Calculated properties

## orthorhombic Ga5N2P2As(100) (Imm2), film 7.3 angstroms in thickness
PBEsol results
VBM depth below vacuum: 4.62 eV